First-principles data

- HfPbGeSiO8 (P2, No. 3): mBJ mean electron mass 0.43 electron masses